{"formula": "w-AlN", "case": "gallium substituting for aluminum adjacent to hafnium substituting for aluminum, charge 0, spin 1/2, about C1 symmetry, nucleus: Al with 4 N at 1.87 to 1.89 Å, 3.27 Å from the atom with the most spin", "xc": "PBEsol on HSE06 geometries", "remark": "the isotropic part lacks core polarization", "a_iso(²⁷Al) [MHz]": 42.4, "²⁷Al anisotropic hyperfine constant b (A∥ = a + 2b) [MHz]": 1.31}
{"formula": "sapphire (Al2O3)", "case": "germanium substituting for aluminum adjacent to nitrogen substituting for oxygen, charge +1, spin 1/2, about C1 symmetry, nucleus: Al with 5 O at 1.82 to 1.98 Å and 1 N at 2.05 Å, 2.05 Å from the atom with the most spin", "xc": "DFT-HSE06", "remark": "the isotropic part lacks core polarization", "a_iso(²⁷Al) [MHz]": -4.64, "²⁷Al anisotropic hyperfine constant b (A∥ = a + 2b) [MHz]": 2.62}